DFT results

r²SCAN run on austenitic GaMnNi2 finished: largest atomic spin magnetic moment = 3.654 Bohr magnetons; vs experiment: ordered moment = 2.27 μB (for Mn, 230 K, Mn on Mn site)
r²SCAN run on A-gadolinium oxide, -4.5% uniaxial strain along [1-100], other dimensions held finished: largest atomic spin magnetic moment = 6.815 Bohr magnetons, energy difference ΔE with respect to the unstrained lattice = 23.97 meV atom⁻¹, tension-positive uniaxial stress = -12.44 GPa